compound  space group  case  method  remark  result
NiAl  Pm-3m  freestanding 0.61-nm-thick (110)-oriented thin film, conduction along [001] at 300 K, 3 atomic planes thick  PBEsol on rescaled r²SCAN geometries  not checked against measurements  conductance per unit width in the ballistic limit (Fermi energy shifted by -0.2 eV) 7.86 G₀/nm; conductance per unit width in the ballistic limit (Fermi energy shifted by -0.1 eV) 8.35 G₀/nm; conductance per unit width in the ballistic limit (Fermi energy shifted by +0.1 eV) 9.87 G₀/nm; conductance per unit width in the ballistic limit (Fermi energy shifted by +0.2 eV) 9.09 G₀/nm
Al3Sc  Pm-3m  freestanding 0.61-nm-thick (100)-oriented thin film, 3 atomic planes, Al termination on each side, ordered Cl adsorption on the top surface at 6 atoms nm⁻², [010] transport at 300 K  DFT (r2SCAN)  not checked against measurements  conductance per unit width in the ballistic limit (Fermi energy shifted by -0.2 eV) 4.77 G₀/nm; conductance per unit width in the ballistic limit (Fermi energy shifted by -0.1 eV) 4.78 G₀/nm; conductance per unit width in the ballistic limit (Fermi energy shifted by +0.1 eV) 4.99 G₀/nm; conductance per unit width in the ballistic limit (Fermi energy shifted by +0.2 eV) 4.68 G₀/nm
RuAl  Pm-3m  freestanding 0.75-nm-thick (100)-oriented thin film, 5 atomic planes, Al termination on each side, ordered H adsorption on the top surface at 5.6 atoms nm⁻², [011] transport at 300 K  DFT (r2SCAN)  not checked against measurements  conductance per unit width in the ballistic limit (Fermi energy shifted by -0.2 eV) 6.74 G₀/nm; conductance per unit width in the ballistic limit (Fermi energy shifted by -0.1 eV) 5.93 G₀/nm; conductance per unit width in the ballistic limit (Fermi energy shifted by +0.1 eV) 4.80 G₀/nm; conductance per unit width in the ballistic limit (Fermi energy shifted by +0.2 eV) 4.61 G₀/nm
Pt  Fm-3m  freestanding 1.36-nm-thick (111)-oriented thin film, conduction along [1-21] at 300 K, 6 atomic planes thick  RPBE on rescaled PBEsol geometries  not checked against measurements  ballistic conductance normalised to width 29.9 G₀/nm; ballistic conductance normalised to cross-sectional area 1.67 ×10¹⁵ S/m²; specific ballistic conductance (G/A) divided by its bulk value 0.820; conductivity relative to bulk at the same constant relaxation time 0.748